When a single Ru adatom on a 1-ML pseudomorphic Cu overlayer on Rh(111) is calculated with r2SCAN+rVV10 (remark: not checked against measurements; the adatom is metastable, as it's lower once it enters or rearranges the surface; it may sink or react before it hops; it's partly embedded in the top layer; functionals disagree on its spin; the slab's magnetism may be an artefact; the added element's arrangement is assumed), the adatom migration barrier for hopping in the most favorable direction is 0.191 eV and the E_a (exchange mechanism, adatom with surface atom) is 0.148 eV.
We ran RPBE on an isolated Ru atom on Cu(111) precovered with 1/4 monolayer of O (remark: not checked against measurements; the adatom is metastable, as it's lower once it enters or rearranges the surface; the added element's arrangement is assumed) and found that its adatom migration barrier for hopping in the most favorable direction is 0.305 eV.
We ran r2SCAN+rVV10 on a single copper adatom on Ru(0001) whose surface layer is a quarter Au (remark: not checked against measurements; the slab's magnetism may be an artefact; the added element's arrangement is assumed) and found that its adatom migration barrier for hopping in the most favorable direction is 0.358 eV.
When an isolated Rh adatom on H-covered Si(111) (H bound 1:1 to the top-layer Si atoms) is calculated with HSE06//r2SCAN+rVV10 (remark: the same calculation in r2SCAN+rVV10 missed its lab check on barriers; it lies within the top layers, so is no ordinary adatom; may depend on the cell and k-mesh), the adatom migration barrier for hopping in the most favorable direction is 0.898 eV.
We ran rev-vdW-DF2 on one adsorbed In atom on the bare (100) surface of TiN (remark: the same calculation in r2SCAN+rVV10 missed its lab check on barriers; the program warned about an electronic state) and found that its adatom migration barrier for hopping in the most favorable direction is 0.216 eV.
We ran DFT-PBEsol on a single Mo adatom on one layer of pseudomorphic Ru on Ta(110) (remark: not checked against measurements; the adatom is metastable, as it's lower once it enters or rearranges the surface; it may sink or react before it hops; the clean slab's structure differs between functionals; the added element's arrangement is assumed) and found that its adatom migration barrier for hopping in the most favorable direction is 0.548 eV.
We ran r2SCAN+rVV10 on one Mo adatom on Mo(110) with substitutional Mn at x = 0.25 in the first atomic layer (remark: not checked against measurements; the added element's arrangement is assumed) and found that its adatom migration barrier for hopping in the most favorable direction is 0.399 eV and its E_a (exchange mechanism, adatom with surface atom) is 2.112 eV.
We ran r2SCAN+rVV10 on a single O_ad on clean Al2O3(0001) (α phase) (remark: this method missed its lab check on barriers) and found that its adatom migration barrier for hopping in the most favorable direction is 1.459 eV.
We ran DFT-PBEsol on one Ir adatom on Ir(111) with substitutional Zr at x = 0.25 in the first atomic layer (remark: not checked against measurements; functionals disagree on its spin; the added element's arrangement is assumed) and found that its adatom migration barrier for hopping in the most favorable direction is 0.838 eV and its E_a (exchange mechanism, adatom with surface atom) is 1.272 eV.
When a single W adatom on a pseudomorphic Pd monolayer on W(110) is calculated with DFT-PBEsol (remark: not checked against measurements; the added element's arrangement is assumed), the adatom migration barrier for hopping in the most favorable direction is 0.981 eV and the E_a (exchange mechanism, adatom with surface atom) is 0.157 eV.
When a single Mo adatom on the Mg(0001) surface is calculated with RPBE (remark: the same calculation in r2SCAN+rVV10 missed its lab check on barriers), the adatom migration barrier for hopping in the most favorable direction is 0.033 eV.
When C/θ-TaN(0001) (single adatom, clean Ta-terminated surface) is calculated with r2SCAN+rVV10 (remark: this method missed its lab check on barriers; the slab's magnetism may be an artefact), the adatom migration barrier for hopping in the most favorable direction is 0.471 eV.
We ran RPBE on a single Mn adatom on the Ag(111) surface (remark: the same calculation in r2SCAN+rVV10 missed its lab check on barriers) and found that its adatom migration barrier for hopping in the most favorable direction is 0.041 eV.
When an adsorbed Mo monomer on Co(0001) stretched biaxially by 3% is calculated with r2SCAN+rVV10 (remark: not checked against measurements; functionals disagree on its spin), the adatom migration barrier for hopping in the most favorable direction is 0.276 eV.
When an individual Hf adatom on the (0001) face of hafnium is calculated with RPBE (remark: the same calculation in r2SCAN+rVV10 missed its lab check on barriers; the slab's magnetism may be an artefact), the adatom migration barrier for hopping in the most favorable direction is 0.068 eV.
When a single Ru adatom on Pd(111) is calculated with r2SCAN+rVV10 (remark: this method missed its lab check on barriers; the slab's magnetism may be an artefact), the adatom migration barrier for hopping in the most favorable direction is 0.112 eV.
When an isolated Nb adatom on single-layer MoS2 is calculated with DFT-PBEsol (remark: the same calculation in r2SCAN+rVV10 missed its lab check on barriers), the adatom migration barrier for hopping in the most favorable direction is 0.859 eV.
When Cu/WC(0001) (W-terminated, clean), single adatom is calculated with r2SCAN+rVV10 (remark: this method missed its lab check on barriers), the adatom migration barrier for hopping in the most favorable direction is 0.213 eV.
We ran RPBE on Al adatom on Al(111), 3% biaxial compression (remark: not checked against measurements) and found that its adatom migration barrier for hopping in the most favorable direction is 0.015 eV.
We ran r2SCAN+rVV10 on a single H adatom on the Ti(0001) surface (remark: this method missed its lab check on barriers) and found that its adatom migration barrier for hopping in the most favorable direction is 0.286 eV.